Calculated properties

When monoclinic InAgTeSe [Cc] is calculated with r2SCAN+rVV10 and r2SCAN, the effective e33 along the optimum direction is 0.20 C m⁻², the maximum longitudinal piezoelectric coefficient d33* is 5.2 pC/N, the maximum shear piezoelectric charge constant is 10.8 pC/N, the magnitude of the hydrostatic piezoelectric strain constant is 0.6 pC/N, the maximum longitudinal piezoelectric voltage coefficient is 48.7 mV m/N and the maximum thickness-mode electromechanical coupling coefficient k_t² is 0.5 %.

When trigonal Mo₃InLiO₈ [P3m1] is calculated with r2SCAN+U, the effective e33 along the optimum direction is 0.62 C m⁻², the maximum longitudinal piezoelectric coefficient d33* is 3.4 pC/N, the maximum shear piezoelectric charge constant is 7.0 pC/N, the magnitude of the hydrostatic piezoelectric strain constant is 1.1 pC/N, the maximum longitudinal piezoelectric voltage coefficient is 27.5 mV m/N and the maximum thickness-mode electromechanical coupling coefficient k_t² is 1.1 %.

We ran r²SCAN on tetragonal Zn₂AgBO₄ [I4̄2m] and found that its effective e33 along the optimum direction is 0.52 C m⁻², its maximum longitudinal piezoelectric coefficient d33* is 4.3 pC/N, its maximum shear piezoelectric charge constant is 8.3 pC/N, its magnitude of the hydrostatic piezoelectric strain constant is 0.0 pC/N, its maximum longitudinal piezoelectric voltage coefficient is 45.3 mV m/N and its maximum thickness-mode electromechanical coupling coefficient k_t² is 1.1 %.

We ran r2SCAN+rVV10 and r2SCAN on orthorhombic CdMg₂TeSe₂ [Cmc2₁] and found that its effective e33 along the optimum direction is 0.33 C m⁻², its maximum longitudinal piezoelectric coefficient d33* is 7.5 pC/N, its maximum shear piezoelectric charge constant is 12.4 pC/N, its magnitude of the hydrostatic piezoelectric strain constant is 0.1 pC/N, its maximum longitudinal piezoelectric voltage coefficient is 97.3 mV m/N and its maximum thickness-mode electromechanical coupling coefficient k_t² is 1.9 %.

We ran r²SCAN on orthorhombic ZnCu₂SiTe₂S₂ [Fmm2] and found that its effective e33 along the optimum direction is 0.19 C m⁻², its maximum longitudinal piezoelectric coefficient d33* is 2.2 pC/N, its maximum shear piezoelectric charge constant is 2.2 pC/N, its magnitude of the hydrostatic piezoelectric strain constant is 1.8 pC/N, its maximum longitudinal piezoelectric voltage coefficient is 23.8 mV m/N and its maximum thickness-mode electromechanical coupling coefficient k_t² is 0.4 %.

We ran r²SCAN on tetragonal AlPt₂Hf₂Sb [I4̄2d] and found that its effective e33 along the optimum direction is 0.24 C m⁻², its maximum longitudinal piezoelectric coefficient d33* is 1.5 pC/N, its maximum shear piezoelectric charge constant is 2.8 pC/N, its magnitude of the hydrostatic piezoelectric strain constant is 0.0 pC/N, its maximum longitudinal piezoelectric voltage coefficient is 8.8 mV m/N and its maximum thickness-mode electromechanical coupling coefficient k_t² is 0.1 %.

When half-Heusler TiNiGe [F-43m] is calculated with r²SCAN, the effective e33 along the optimum direction is 0.14 C m⁻², the maximum longitudinal piezoelectric coefficient d33* is 0.7 pC/N, the maximum shear piezoelectric charge constant is 1.1 pC/N, the magnitude of the hydrostatic piezoelectric strain constant is 0.0 pC/N, the maximum longitudinal piezoelectric voltage coefficient is 2.8 mV m/N and the maximum thickness-mode electromechanical coupling coefficient k_t² is 0.0 %.

When tetragonal ScNiTeO₆ [P4₂nm] is calculated with r2SCAN+U and HSE06, the effective e33 along the optimum direction is 0.73 C m⁻², the maximum longitudinal piezoelectric coefficient d33* is 5.1 pC/N, the maximum shear piezoelectric charge constant is 12.0 pC/N, the magnitude of the hydrostatic piezoelectric strain constant is 2.3 pC/N, the maximum longitudinal piezoelectric voltage coefficient is 41.1 mV m/N and the maximum thickness-mode electromechanical coupling coefficient k_t² is 1.9 %.

We ran r²SCAN on tetragonal ZnCdHg₂S₄ [I4̄2m] and found that its effective e33 along the optimum direction is 0.57 C m⁻², its maximum longitudinal piezoelectric coefficient d33* is 10.4 pC/N, its maximum shear piezoelectric charge constant is 20.6 pC/N, its magnitude of the hydrostatic piezoelectric strain constant is 0.0 pC/N, its maximum longitudinal piezoelectric voltage coefficient is 72.4 mV m/N and its maximum thickness-mode electromechanical coupling coefficient k_t² is 2.3 %.

We ran r²SCAN on hexagonal Y₆Sr₂BaO₁₂ [P6̄] and found that its effective e33 along the optimum direction is 0.22 C m⁻², its maximum longitudinal piezoelectric coefficient d33* is 1.9 pC/N, its maximum shear piezoelectric charge constant is 3.8 pC/N, its magnitude of the hydrostatic piezoelectric strain constant is 0.0 pC/N, its maximum longitudinal piezoelectric voltage coefficient is 9.0 mV m/N and its maximum thickness-mode electromechanical coupling coefficient k_t² is 0.1 %.

When hexagonal PdBaO₃ [P6₃mc] is calculated with r²SCAN, the effective e33 along the optimum direction is 1.98 C m⁻², the maximum longitudinal piezoelectric coefficient d33* is 15.2 pC/N, the maximum shear piezoelectric charge constant is 29.3 pC/N, the magnitude of the hydrostatic piezoelectric strain constant is 18.0 pC/N, the maximum longitudinal piezoelectric voltage coefficient is 100 mV m/N and the maximum thickness-mode electromechanical coupling coefficient k_t² is 9.9 %.

When monoclinic MoTiZrO₆ [Pc] is calculated with r2SCAN+U and HSE06, the effective e33 along the optimum direction is 1.21 C m⁻², the maximum longitudinal piezoelectric coefficient d33* is 2.7 pC/N, the maximum shear piezoelectric charge constant is 5.1 pC/N, the magnitude of the hydrostatic piezoelectric strain constant is 2.9 pC/N, the maximum longitudinal piezoelectric voltage coefficient is 6.5 mV m/N and the maximum thickness-mode electromechanical coupling coefficient k_t² is 0.8 %.

We ran r²SCAN on Zn2P2S7 [C2] and found that its effective e33 along the optimum direction is 0.08 C m⁻², its maximum longitudinal piezoelectric coefficient d33* is 2.0 pC/N, its maximum shear piezoelectric charge constant is 7.1 pC/N, its magnitude of the hydrostatic piezoelectric strain constant is 2.5 pC/N, its maximum longitudinal piezoelectric voltage coefficient is 29.3 mV m/N and its maximum thickness-mode electromechanical coupling coefficient k_t² is 0.2 %.

When triclinic Ti₅O₉ [P1] is calculated with r2SCAN+U and HSE06, the effective e33 along the optimum direction is 1.65 C m⁻², the maximum longitudinal piezoelectric coefficient d33* is 6.8 pC/N, the maximum shear piezoelectric charge constant is 12.8 pC/N, the magnitude of the hydrostatic piezoelectric strain constant is 3.3 pC/N, the maximum longitudinal piezoelectric voltage coefficient is 23.7 mV m/N and the maximum thickness-mode electromechanical coupling coefficient k_t² is 3.2 %.

When orthorhombic HgMgTe₂ [Pmn2₁] is calculated with r2SCAN+rVV10 and r2SCAN, the effective e33 along the optimum direction is 0.16 C m⁻², the maximum longitudinal piezoelectric coefficient d33* is 4.6 pC/N, the maximum shear piezoelectric charge constant is 8.4 pC/N, the magnitude of the hydrostatic piezoelectric strain constant is 0.2 pC/N, the maximum longitudinal piezoelectric voltage coefficient is 42.2 mV m/N and the maximum thickness-mode electromechanical coupling coefficient k_t² is 0.4 %.

When hexagonal AlCdLa₃S₇ [P6₃] is calculated with r²SCAN, the effective e33 along the optimum direction is 1.65 C m⁻², the maximum longitudinal piezoelectric coefficient d33* is 53.8 pC/N, the maximum shear piezoelectric charge constant is 56.1 pC/N, the magnitude of the hydrostatic piezoelectric strain constant is 17.0 pC/N, the maximum longitudinal piezoelectric voltage coefficient is 190 mV m/N and the maximum thickness-mode electromechanical coupling coefficient k_t² is 18.5 %.